* ScSrAs (P4/nmm, tetragonal): r²SCAN+rVV10 nearest-neighbour Sc–As distance 2.79 Å, nearest-neighbour Sr–As distance 3.27 Å